cadmium dichloride (space group R-3m), 2D sheet, layer count 5; r2SCAN+D3(BJ); VBM depth below vacuum: 8.30 eV
BiCaS2Br (space group C2/m), (110) face, film 7.7 angstroms in thickness; HSE06 hybrid DFT; VBM depth below vacuum: 6.60 eV
AlCoCl6 (space group C2), 2D sheet, layer count 2; HISS; VBM depth below vacuum: 9.13 eV
Hg3SnSe4 (space group Pmn21), (110) face, film 11.4 angstroms in thickness; HISS+SOC; VBM depth below vacuum: 5.22 eV